{"formula": "MnFe2CoPt2", "sg": "P4mm, no. 99", "case": "(110) slab, 3.7 Å slab", "xc": "GGA-PBEsol", "specific surface energy [J/m2]": 2.48}
{"formula": "Mg5Pd4In4", "sg": "I4/m, no. 87", "case": "(110) slab, 8.6 Å slab", "xc": "r²SCAN", "specific surface energy [J/m2]": 0.73}
{"formula": "UCuSb2", "sg": "P4/nmm, no. 129", "case": "(100) slab, 6.4 Å slab", "xc": "GGA-PBEsol", "specific surface energy [J/m2]": 1.16}
{"formula": "CdZn2Te3", "sg": "Imm2, no. 44", "case": "(010) slab, 19.7 Å slab", "xc": "HISS", "remark": "doubtful: it includes the strain energy of another functional's geometry", "specific surface energy [J/m2]": 0.30}
{"formula": "CaLaZnIn", "sg": "F-43m, no. 216", "case": "(110) slab, 5.3 Å slab", "xc": "PET-OMAD-S (machine-learned potential)", "specific surface energy [J/m2]": 0.65}
{"formula": "Li2BaSrSb2", "sg": "P-3m1, no. 164", "case": "(11-20) slab, 7.2 Å slab", "xc": "LDA", "remark": "doubtful: it includes the strain energy of another functional's geometry", "specific surface energy [J/m2]": 0.74}
{"formula": "NbWO4", "sg": "I41md, no. 109", "case": "(110) slab, 9.8 Å slab", "xc": "HSE", "remark": "doubtful: it includes the strain energy of another functional's geometry", "specific surface energy [J/m2]": 1.08}
{"formula": "Au8InSn2", "sg": "C2/m, no. 12", "case": "(001) slab, 19.3 Å slab", "xc": "vdW-DF", "remark": "doubtful: it includes the strain energy of another functional's geometry", "specific surface energy [J/m2]": 0.56}
{"formula": "YPo", "sg": "Fm-3m, no. 225", "case": "(001) slab, 12.5 Å slab", "xc": "r2SCAN+rVV10", "specific surface energy [J/m2]": 0.21}
{"formula": "CoCuIn3", "sg": "P3m1", "case": "(11-20) surface, 4.4 Å film", "xc": "LDA", "remark": "doubtful: it includes the strain energy of another functional's geometry", "specific surface energy [J/m2]": 1.23}
{"formula": "Ti3Zn2O", "sg": "P4132, no. 213", "case": "(001) slab, 5.1 Å slab", "xc": "HSE", "remark": "doubtful: it includes the strain energy of another functional's geometry", "specific surface energy [J/m2]": 2.05}
{"formula": "Ca6Mg5Al", "sg": "Immm, no. 71", "case": "(100) slab, 8.2 Å slab", "xc": "GGA-PBEsol", "specific surface energy [J/m2]": 0.68}
{"formula": "rocksalt indium arsenide", "case": "(110) slab, 16.0 Å slab", "xc": "HSE", "remark": "doubtful: it includes the strain energy of another functional's geometry", "specific surface energy [J/m2]": 0.57, "expt.": "InAs (F-43m): surface energy = 0.43 J/m² (single crystal, (110) face, indentation)"}
{"formula": "Pd8Sn", "sg": "I4/mmm, no. 139", "case": "(110) slab, 5.9 Å slab", "xc": "r²SCAN", "specific surface energy [J/m2]": 1.70}
{"formula": "V5Al2", "sg": "C2/m", "case": "(001) surface, 6.6 Å film", "xc": "GGA-PBEsol", "specific surface energy [J/m2]": 2.66}
{"formula": "SrIn2SnO6", "sg": "R-3, no. 148", "case": "(11-20) slab, 11.1 Å slab", "xc": "MACE-MPA-0 (machine-learned potential)", "specific surface energy [J/m2]": 0.99}